First-principles data

Within r²SCAN, the (100) surface of TmFePd6 (Fm-3m) is found to have a surface formation energy of 1.71 J m⁻².

Within r²SCAN, BaAuGaO4 (P2/c) is found to have a net spin moment of 0.00 μ_B/atom.

Within r²SCAN+rVV10, InNbF8 (P4/mmm) is found to have a net spin moment of 0.00 μ_B/atom.

Within r²SCAN, Mn3AlB(100) (Pm-3m) is found to have a surface formation energy of 1.63 J m⁻².

Within HSE, GaAl(OH)2F4 (Imma) is found to have a V/N of 12.6 Å3/atom.

Within r²SCAN, Cs6Ba2CaI12(02-21) (R-3) is found to have a surface formation energy of 0.13 J m⁻².

Within r²SCAN, LaYC2 (Pmn2_1) is found to have a V/N of 21.0 Å3/atom.

Within r²SCAN, AuInHfF6 (P-1) is found to have an E_form of -3.08 eV/atom.